compound; symmetry; system; method; remark; quadrupole coupling constant CQ(²⁷Al) [MHz]; net spin within the atom's Voronoi cell [electrons]
theta-Al2O3; C2/m, no. 12; point defect N(O), charge +2, spin 1/2, on the O site with 3 Al at a mean 1.83 Å, about C1 symmetry, nucleus: Al with 5 O at 1.85 to 2.01 Å and 1 N at 2.08 Å, 2.08 Å from the atom with the most spin; r²SCAN on HSE06 geometries; -; -2.55; -0.002
2H-AlN; -; nearest-neighbor C(N)–H(i) pair, charge -1, spin 1/2, about Cs symmetry, nucleus: Al with 4 N at 1.90 to 1.93 Å and 1 H at 2.10 Å, 2.1 Å from the atom with the most spin, mean of 2 alike; DD-PBE0 on HSE06 geometries; this charge is never the stable one; 2.61; 0.017